First-principles data

We ran PBEsol ΔSCF on r2SCAN+rVV10 geometries on a surface Si atom (bonded to 3 O, and to O of the adsorbate; 1.8 Å below the adsorbate-free surface's top heavy atom) beside the adsorbed product of the step OH* + MeSO3H → O3SMe* + H2O on amorphous SiO2 with 4.1 OH groups/nm² (adsorption density 0.69 nm⁻²) (remark: its lab check passed, but had no case like this; one small patch, and a learned potential made the glass; the surface is metastable, as it has a lower form; the product may have lower forms) and found that its core-level Si 2p3/2 binding energy (from the vacuum level of the adsorbate-free surface, calibrated to one measured line) is 109.07 eV and its core-level Si 2p3/2 binding-energy shift (relative to the substrate's own line) is 0.48 eV. When a surface Si atom (bonded to 3 Si, and to Cl of the adsorbate; 0.3 Å below the adsorbate-free surface's top heavy atom) beside reacted HCl (split into Cl (on Si) and H (on Si)) on bare Si(100), with buckled dimers (p(2×2)) (coverage 0.85 per nm²) is calculated with r2SCAN ΔSCF on r2SCAN+rVV10 geometries (remark: other products may be lower), the core-level Si 2p3/2 binding energy (from the vacuum level of the adsorbate-free surface, calibrated to one measured line) is 105.07 eV, the core-level Si 2p3/2 binding-energy shift (relative to the substrate's own line) is 0.82 eV, the initial-state part of the Si 2p3/2 shift (relative to the substrate's own line) is 0.58 eV and the final-state (screening) part of the Si 2p3/2 shift (relative to the substrate's own line) is 0.24 eV.